CaMgPtSn [Amm2]
functional: DFT-r2SCAN
CIELAB lightness: 75
a* coordinate in CIELAB color space: 2
b*: 1
CIELAB chroma C*: 3

HfTiNb2 [F-43m]
functional: DFT-r2SCAN
bare plasma frequency ω_pl: 5.79 eV
RMS Fermi velocity: 4.53 ×10⁵ m/s
resistivity–mean free path product (ρλ): 7.06 ×10⁻¹⁶ Ω m²
degree of transport spin polarisation: 23 %